Calculations on the yttrium zirconium oxide Y₃ZrO [Pm3̄m] with DFT (LDA) yield a cell volume per atom of 21.0 Å^3/atom. With DFT (LDA), we obtain for IrPtSn4 [P4/mmm] an electronic DOS in a window of about ±0.2 eV centered on the Fermi energy of 0.282 states/eV per atom.